DFT results

Ga$_{5}$AlAs$_{2}$Sb$_{4}$ (Pm, #6), silicon replacing antimony (Si$_{\mathrm{Sb}}$) (site 2 of 4), Si doping level: 12.5% by HSE06 => theoretical largest spacing between adjacent energy levels near the Fermi level 0.554 eV, theoretical E$_{LUMO}$ − E$_{HOMO}$ 0.000 eV